Simulation summary

bare W(110) slab, inhibitor layer of dichlorodimethylsilane (bound by SiMe2Cl2 → SiC2H6* + 2 Cl*), surface cell area 1.48 nm², 0.7 molecules nm⁻²
functional: r2SCAN+rVV10
remark: its electronic state is in doubt
mean Si-W bond length to the surface: 2.72 angstrom
mean C-W bond length to the surface: 2.58 angstrom
Bader charge of the largest adsorbed moiety of a molecule, averaged over the molecules: -0.20 e
change in surface dipole moment per simulation cell from the uninhibited surface (positive when its positive end faces outward): 0.43 e Å